r2SCAN gives a neutral vacant Ni site (4-fold site) in yttrium nickel iridium germanide Y2Ni3IrGe4 (space group P-4m2) (30-atom supercell, elemental reference states) an E_form of 1.29 eV.
r2SCAN gives a neutral vacant Zn site (site 2 of 2) in CaAu6Zn6 intermetallic (space group C2/m) (26-atom supercell, elemental reference states) an E_form of 0.78 eV.
PBEsol predicts that a neutral vacant Al site (site 2 of 2) in barium ruthenium aluminum oxide Ba2RuAlO6 (space group R-3m) (40-atom supercell, elemental reference states) (remark: not the ground state) has an E_form of 6.92 eV.
PET-OMat-S (machine-learned potential) predicts that a neutral vacant Co site (14-fold site) in Ti5Co6Cu intermetallic (space group C2/m) (24-atom supercell, elemental reference states) has an E_form of 1.14 eV.
TM predicts that the neutral Pd self-interstitial in titanium palladium nitride Ti2PdN (space group P63/mmc) (32-atom supercell, elemental reference states) (remark: doubtful: it includes the strain energy of another functional's geometry) has an E_form of 4.73 eV.
MACE-MPA-0 (machine-learned potential) gives a neutral vacant Co site (site 2 of 3) in iron cobalt boride Fe5Co3B8 (space group Pm) (32-atom supercell, elemental reference states) an E_form of 1.55 eV.
r2SCAN+SOC gives a neutral Sc antisite on the Ag site in AgAu2Mg2Sc2Zn (space group P-4m2) (32-atom supercell, elemental reference states) (remark: doubtful: it includes the strain energy of another functional's geometry) an E_form of 0.79 eV.
MACE-MPA-0 (machine-learned potential) gives a neutral Pd vacancy in SrPdZnGa (space group R3m) (32-atom cell, from the pure elements) an E_form of 1.59 eV.